## Zr5GaSn3 [P63/mcm, No. 193], As substitutional on Sn (As_{Sn}), 1/12 substitution
LDA results
density of states within about 0.4 eV of the Fermi level: 0.625 states/eV per atom

## IrPdCuGa [F-43m, No. 216]
OFR2 results
density of states within about 0.4 eV of the Fermi level: 0.435 states/eV per atom

## Ta2Pt2Se5Te3 [P3m1, No. 156], neutral Li at an interstitial site (Li_{i}), 36-atom simulation cell
r²SCAN results
density of states within about 0.4 eV of the Fermi level: 0.379 states/eV per atom

## Ta2Nb2W7Mo [P3m1, No. 156], neutral missing W atom (v_{W}) (next to 4 Ta and 4 W), 36-atom simulation cell
r2SCAN+SOC results
density of states within about 0.4 eV of the Fermi level: 0.554 states/eV per atom

## Ga2Al6N7P [P3m1, No. 156]
HSE06 results
density of states within about 0.4 eV of the Fermi level: 0.045 states/eV per atom

## Sr3Mg2 [P4/mmm, No. 123]
PBEsol results
density of states within about 0.4 eV of the Fermi level: 1.006 states/eV per atom

## La2ZnAs4 [P-4m2]
r2SCAN-L results
density of states within about 0.4 eV of the Fermi level: 0.264 states/eV per atom

## Ca2La2Ru [P4/mmm], neutral C interstitial, 30-atom cell
r2SCAN+SOC results
density of states within about 0.4 eV of the Fermi level: 0.838 states/eV per atom

## Ca3Mg7Ag4 [C2/m], neutral Mg interstitial, 42-atom cell
optB88-vdW results
density of states within about 0.4 eV of the Fermi level: 0.535 states/eV per atom

## Mg2HfPd9 [P4/mmm, No. 123], neutral Pd on the Mg site (Pd_{Mg}), 48-atom simulation cell
r²SCAN results
density of states within about 0.4 eV of the Fermi level: 0.732 states/eV per atom

## Mg5Zn [P4/mmm, No. 123], neutral H at an interstitial site (H_{i}), 54-atom simulation cell
HSE06 results
density of states within about 0.4 eV of the Fermi level: 0.338 states/eV per atom

## Ti2NbRuAl4 [Pmmm, No. 47]
HSEsol results
density of states within about 0.4 eV of the Fermi level: 0.490 states/eV per atom

## YFePd6 [P4/mmm], La substituting for Y, 1 in 4
optB88-vdW results
density of states within about 0.4 eV of the Fermi level: 0.721 states/eV per atom
spin polarisation near the Fermi level: -19.34 %
net spin moment of the cell: 16.5 μB
largest spin moment on one atom: 3.291 μB

## B11 TiAu [P4/nmm], As substituting for Ti, 1 in 16
HISS results
density of states within about 0.4 eV of the Fermi level: 0.336 states/eV per atom

## Hf3Te2 [I4/mmm, No. 139], Na substitutional on Hf (Na_{Hf}) (13-fold site), 1/15 substitution
MS-B86bl results
density of states within about 0.4 eV of the Fermi level: 0.526 states/eV per atom

## FeAl2 [P4/mmm]
HSE06 results
density of states within about 0.4 eV of the Fermi level: 0.297 states/eV per atom
spin polarisation near the Fermi level: -9.51 %
largest spin moment on one atom: 2.503 μB

## orthorhombic platinum monosilicide, Rh substitutional on Pt (Rh_{Pt}), 25% Rh substitution
vdW-DF3-opt1 results
density of states within about 0.4 eV of the Fermi level: 0.234 states/eV per atom

## Mg12AuIn3 [P4/mmm, No. 123], Tl substitutional on In (Tl_{In}) (site 1 of 2), 1/6 substitution
r²SCAN results
density of states within about 0.4 eV of the Fermi level: 0.402 states/eV per atom

## MgZr2Al [I4/mmm, No. 139], neutral H at an interstitial site (H_{i}), 32-atom simulation cell
HSE06 results
density of states within about 0.4 eV of the Fermi level: 0.646 states/eV per atom

## CaPdAl6 [P4/mmm], Cu substituting for Pd, 1 in 4
rMS-RPBEl results
density of states within about 0.4 eV of the Fermi level: 0.268 states/eV per atom

## V2Mo2Al3 [R-3m, No. 166], W substitutional on Mo (W_{Mo}), 1/8 substitution
LDA results
density of states within about 0.4 eV of the Fermi level: 0.640 states/eV per atom

## Pd6AuSn12 [R-3, No. 148], neutral missing Pd atom (v_{Pd}), 38-atom simulation cell
MS-PBEl results
density of states within about 0.4 eV of the Fermi level: 0.463 states/eV per atom

## SrZn3 [C2/m, No. 12], Li substitutional on Zn (Li_{Zn}) (site 3 of 3), 1/27 substitution
PBEsol results
density of states within about 0.4 eV of the Fermi level: 0.488 states/eV per atom

## ScCr6Ge6 [P6/mmm, No. 191]
HSE06 results
density of states within about 0.4 eV of the Fermi level: 0.399 states/eV per atom

## Heusler TiCo2Al, Cr substitutional on Ti (Cr_{Ti}), 1/8 substitution
r²SCAN results
density of states within about 0.4 eV of the Fermi level: 0.362 states/eV per atom
spin polarisation near the Fermi level: 81.37 %
net spin moment of the cell: 10 μB
largest spin moment on one atom: 2.308 μB

## NbW3S3Se5 [Cm]
rVV10 results
density of states within about 0.4 eV of the Fermi level: 0.332 states/eV per atom

## Sr2CaLaIr [P4/mmm, No. 123], neutral missing Sr atom (v_{Sr}), 30-atom simulation cell
r2SCAN+SOC results
density of states within about 0.4 eV of the Fermi level: 0.857 states/eV per atom

## Nb5GaSn2 [C2/c, No. 15]
HSE06 results
density of states within about 0.4 eV of the Fermi level: 0.467 states/eV per atom

## Ba2PtCuSb2 [P-6m2, No. 187]
BLYP results
remark: doubtful
density of states within about 0.4 eV of the Fermi level: 0.389 states/eV per atom

## β-molybdenum diboride [R-3m, No. 166], Zn substitutional on Mo (Zn_{Mo}), 1/8 substitution
r2SCAN+SOC results
density of states within about 0.4 eV of the Fermi level: 0.226 states/eV per atom

## Ba2ZnSi3 [Fmmm, No. 69], Mg substitutional on Zn (Mg_{Zn}), 1/4 substitution
vdW-DF-cx results
density of states within about 0.4 eV of the Fermi level: 0.438 states/eV per atom

## AlB2-type zirconium boride, Na substitutional on Zr (Na_{Zr}), 25% Na substitution
HSE06 results
density of states within about 0.4 eV of the Fermi level: 0.171 states/eV per atom